Computed values

Q: What does LDA+SOC give for Rh2W (space group Immm, orthorhombic)?
A: The atomic volume is 13.9 A^3/atom.

Task: estimate the HSE06+BSE result for CdTlF2Cl (space group P4mm, tetragonal).
Answer: ground-state direct-exciton binding energy 0.687 eV, energy of the lowest optically active exciton 3.888 eV and index of refraction n at a wavelength of 589 nm accounting for electron-hole attraction 2.001

Q: What does r2SCAN give for B2PSb (space group R3m, rhombohedral)?
A: The a-axis lattice constant is 3.469 Å, the unit cell dimension c is 17.08 Å, the mass density is 4.880 g/cm3, the average distance from each atom to its closest neighbor is 2.033 Å, the min. B–1NN distance is 1.929 Å and the maximum distance from B to its first-shell neighbors is 2.293 Å.

Q: What does LDA give for Al2GaPd2 (space group P-3m1, trigonal)?
A: The density of states within about 0.2 eV of the Fermi energy is 0.229 states/eV per atom.

Task: estimate the PBEsol result for Mg6Ni3RhCo2 (space group Immm, orthorhombic) (-1% biaxial strain in the (001) plane).
Answer: atomic volume 13.4 A^3/atom

Q: What does LDA give for Zr4P2Se3S (space group Pm, monoclinic) (-2.25% uniaxial strain along [100]) (remark: doubtful)?
A: The density of states within about 0.2 eV of the Fermi energy is 0.363 states/eV per atom.

Task: estimate the PBEsol result for CsLaTe2O8 (space group P-3m1).
Answer: one-third of the trace of the high-frequency dielectric tensor 2.852, n_avg (long-wavelength limit, mean over directions) 1.689 and birefringence n∥ − n⊥ relative to the optic axis -0.035

Task: estimate the HSEsol result for Au3La3SbP2H3 (space group R3, rhombohedral).
Answer: ω_max(Γ) of the simulation cell 1253 cm⁻¹

Q: What does r2SCAN+rVV10 give for In4P2BiSb (space group P-4m2, tetragonal) (remark: doubtful: it includes the strain energy of another functional's geometry)?
A: The formation energy per atom is -0.16 eV per atom.

Q: What does PBEsol+D3 give for TlO (space group I4/mmm, tetragonal) (on the lattice of InO)?
A: The calculated band gap is 0.00 eV.

Q: What does AM05+U+SOC give for H4ZnO2Br2 (space group C2/m, monoclinic)?
A: The calculated band gap is 3.57 eV.

Q: What does OFR2 give for FeMn5 (space group P-62m, hexagonal)?
A: The density of states within about 0.2 eV of the Fermi energy is 1.239 states/eV per atom.

Q: What does HSE06 give for Zr2NbTaN4 (space group Pmm2)?
A: The calculated band gap is 0.00 eV.

Task: estimate the r2SCAN+D3(BJ)-ATM result for SnAg2MgS4 (space group P-42m, tetragonal) (remark: doubtful).
Answer: εs 8.4

Q: What does rVV10 give for ordered PdSe1.75S0.25 (space group P3m1, trigonal)?
A: The bulk modulus is 62 GPa.

Q: What does PBEsol give for InPd2Sr (space group P63/mmc, hexagonal) (+0.5% uniaxial strain along [11-20]) (remark: without LO-TO splitting)?
A: The highest Γ-point phonon frequency is 190 cm⁻¹.

Task: estimate the r2SCAN result for TlK2RbI4 (space group P2/m, monoclinic).
Answer: formation energy per atom -1.59 eV per atom

Task: estimate the PBEsol result for PdCo3Ni2 (space group P-6m2, hexagonal).
Answer: lowest zone-center optical phonon frequency (negative if imaginary) 72.17 cm⁻¹

Task: estimate the r2SCAN result for ordered Ga0.2Al0.8N (space group Immm, orthorhombic) (+1.5% uniaxial strain along [010]) (remark: without LO-TO splitting).
Answer: highest Γ-point phonon frequency 808 cm⁻¹

Task: estimate the PBEsol result for Zr3Ge2Sn (space group P3m1).
Answer: density of states within about 0.4 eV of the Fermi energy 0.704 states/eV per atom

Q: What does TASK give for Cu2ScLaO2Te2 (space group P4mm, tetragonal)?
A: The orientationally averaged effective hole mass (harmonic average) is 0.472 m0.

Q: What does MACE-MPA-0 (machine-learned potential) give for In2NaI3 (space group Immm, orthorhombic)?
A: The G_Hill is 4.58 GPa, the E_VRH is 12.48 GPa, the ν_VRH is 0.362, the longitudinal acoustic velocity (polycrystalline average) is 2.232 km s⁻¹, the transverse wave speed cT in a polycrystalline solid is 1.037 km s⁻¹ and the elastic Debye temperature θD is 100.7 K.

Task: estimate the HSE06 result for AlZnIrTi (space group F-43m, cubic).
Answer: calculated band gap 0.72 eV

Task: estimate the HSE06 result for Pt3Ba2 (space group R-3m, rhombohedral).
Answer: bulk modulus 62 GPa

Task: estimate the PBEsol result for In3AlAsSb3 (space group Cm).
Answer: formation energy per atom -0.11 eV per atom

Q: What does MACE-MPA-0 (machine-learned potential) give for Sn2MgCaO6 (space group R3, rhombohedral)?
A: The atomic volume is 12.7 A^3/atom.

Q: What does r2SCAN give for wolframite-type zinc molybdate (-4.5% biaxial strain in the (100) plane, other dimensions held)?
A: The E_strained − E_unstrained is 54.34 meV atom⁻¹ and the mean biaxial stress (tension positive) is -19.68 GPa.

Task: estimate the PBEsol result for zinc telluride (space group F-43m, cubic) (-1.6% uniaxial strain along [111]) (remark: doubtful).
Answer: one-third of the trace of the high-frequency dielectric tensor 9.092 and n_avg (long-wavelength limit, mean over directions) 3.015
Experiment gives unstrained ZnTe (F-43m) an electronic permittivity of 7.28 (300 K). Experiment gives unstrained ZnTe (cubic, F-43m) a refractive index of 2.99 (at 633 nm).

Q: What does TASK give for HfTeSe2S2 (space group P-1, triclinic) (remark: doubtful)?
A: The average electron effective mass is 0.34 m0.

Task: estimate the PBEsol result for B2GaAl2N5 (space group I-4m2, tetragonal).
Answer: average electron effective mass 0.52 m0

Task: estimate the r2SCAN+D3(BJ) result for Hf3S5Se (space group Cm, monoclinic) (remark: doubtful).
Answer: average electron effective mass 0.60 m0

Q: What does PBEsol give for Al3NiIr2Ti3 (space group P-62m, hexagonal) (+4.5% biaxial strain in the (0001) plane, other dimensions held)?
A: The lowest zone-center optical phonon frequency (negative if imaginary) is 81.89 cm⁻¹.